Computed values

Crystal; Symmetry; System; Functional; Remark; Result
TiCu2Al; P63/mmc, No. 194; Pt_Cu defect, substitution level 1/16; MS-PBEl; doubtful: it includes the strain energy of another functional's geometry; substitution energy -1.64 eV
SrMoGeO5; C2/c, No. 15; H_i× defect, 32-site supercell; HISS; -; "theoretical widest gap near the Fermi level 1.388 eV; theoretical gap between filled and empty levels 1.388 eV; net spin moment of the cell 9 μB; largest spin moment on one atom 1.747 μB"